Simulation summary

HSE06 predicts that MnSnVF₆ (space group #163) has a calculated band gap of 2.92 eV.

GW (G0W0@r2SCAN) predicts that BaCa₂MgSi₂O₈ (space group #147) has a calculated band gap of 8.12 eV.

HSE06 gives Ca3Cr3(PO4)4 (space group P-1) a calculated band gap of 4.54 eV.

HSE06 gives MgCd₂ZnSe₄ (space group #82) a calculated band gap of 2.23 eV.

HSE06 predicts that Te₂O₃F₂ (space group #2) has a calculated band gap of 4.66 eV.

r2SCAN gives Heusler CuAuZn₂ (space group #225) a calculated band gap of 0.00 eV.

HSE06 predicts that LaAgTe₂ (space group #38) has a calculated band gap of 0.59 eV.

HSE06 gives Li₂CuSbS₄ (space group #121) a calculated band gap of 1.91 eV.

r2SCAN+U gives Ag₇V₁₆O₄₀ (space group #8) a calculated band gap of 0.00 eV.

HSE06 gives Eu₂MgVO₆ (space group #12) a calculated band gap of 0.52 eV.

HSE06 gives TiSnTe₄ (space group #10) a calculated band gap of 0.00 eV.

HSE06 predicts that InAlW₂O₈ (space group #164) has a calculated band gap of 4.87 eV.

HSE06 gives Zn₂SiO₄ (space group #62) a calculated band gap of 4.68 eV. In the lab, Zn2SiO4 (willemite, R-3) shows a band gap of 5.4 eV.

HSE06 predicts that FrEuCl₃ (space group #140) has a calculated band gap of 2.93 eV.

HSE06 predicts that TaVMoO₆ (space group #163) has a calculated band gap of 0.71 eV.

r2SCAN predicts that TlBa2RuO6 (space group C2/m) has a calculated band gap of 0.59 eV.

r2SCAN+U+rVV10 gives Rb3Cu2HgCl9 (space group P-3m1) a calculated band gap of 0.00 eV.

r2SCAN predicts that MgIr₅Zn₆ (space group #71) has a calculated band gap of 0.00 eV.

HSE06 gives CePdGe (space group #62) a calculated band gap of 0.00 eV.

HSE06 gives CsAg₂P₆O₁₈ (space group #12) a calculated band gap of 0.00 eV.

HSE06 predicts that SrLa₃Rh₄O₁₂ (space group #6) has a calculated band gap of 0.00 eV.

HSE06 gives spinel FeSc₂S₄ a calculated band gap of 1.82 eV.

HSE06 predicts that Ba2La3Ti3NbO15 (space group P3c1) has a calculated band gap of 4.34 eV.

GW (G0W0@r2SCAN) predicts that Ge3O4 (space group P42/mbc) has a calculated band gap of 3.93 eV.